Computed values

According to a mean-field microkinetic model on r2SCAN+rVV10//rev-vdW-DF2 (worse than guessing on published processes), thermal ALD of ZrSi2 on Si-terminated ZrSi2(021) (axes c < a < b) from ZrCp2Cl2, then SiH2Cl2 (doses: 10 Pa for 2 s then 100 Pa for 10 s, with 5 s purges) (remark: this model missed its lab check; the model has no sink for the precursor's carbon, so any that stays limits growth; some by-products' volatility is assumed; no growth of ZrSi2, with solid SiC favoured; that may be false, as this functional puts deposition too far uphill) has a net Si growth per cycle (100 °C) of 0.00 atoms/nm², a net Zr growth per cycle (100 °C) of 0.00 atoms/nm², a net Si growth per cycle (200 °C) of 0.00 atoms/nm², a net Zr growth per cycle (200 °C) of 0.00 atoms/nm², a net Si growth per cycle (300 °C) of 0.00 atoms/nm² and a net Zr growth per cycle (300 °C) of 0.00 atoms/nm².
According to a mean-field microkinetic model on optB88-vdW//rev-vdW-DF2 (worse than guessing on published processes), the WSi2 film grown by thermal ALD from sequential WF6 and SiH3N(CH3)2 exposures, in that order, on Si-terminated tetragonal-phase WSi2(112) (doses: 10 Pa for 2 s then 100 Pa for 10 s, with 5 s purges) (remark: this model missed its lab check; some by-products' volatility is assumed; saturation is unsure, as dense layers rebuild the surface; self-limited growth, with solid Si3N4 favoured; not yet steady) has a net Si growth per cycle (300 °C) of 20 atoms/nm² and a net W growth per cycle (300 °C) of 10 atoms/nm².
According to a mean-field microkinetic model on rev-vdW-DF2 (worse than guessing on published processes), thermal ALD of TiSi2 on Si/Ti-terminated C54-TiSi2(131) (axes a < b < c) from Ti(CH3)Cl3, then SiCl4, then H2 (doses: 10 Pa for 2 s then 100 Pa for 10 s then 100 Pa for 10 s, with 5 s purges) (remark: this model missed its lab check; growth from the precursor alone may be false; the model has no sink for the precursor's carbon, so any that stays limits growth; saturation is unsure, as dense layers rebuild the surface; by-products leave only because the model's crowding weakens their binding; self-limited growth, off the film's composition; the amount may depend on the film's assumed reach) has a net Si growth per cycle (400 °C) of 1.0 atoms/nm² and a net Ti growth per cycle (400 °C) of 1.0 atoms/nm².
According to a mean-field microkinetic model on rev-vdW-DF2 (worse than guessing on published processes), thermal ALD of Ti5Si3 on Si/Ti-terminated Ti5Si3(0001) from Ti(N(CH3)2)2Cl2, then SiCl4, then H2 (doses: 10 Pa for 2 s then 100 Pa for 10 s then 100 Pa for 10 s, with 5 s purges) (remark: this model missed its lab check; growth from the precursor alone may be false; the model has no sink for the precursor's carbon, so any that stays limits growth; some by-products' volatility is assumed; no growth of Ti5Si3; that may be false, as this functional puts deposition too far uphill) has a net Si growth per cycle (100 °C) of 0.00 atoms/nm², a net Ti growth per cycle (100 °C) of 0.00 atoms/nm², a net Si growth per cycle (200 °C) of -0.051 atoms/nm² and a net Ti growth per cycle (200 °C) of -0.085 atoms/nm².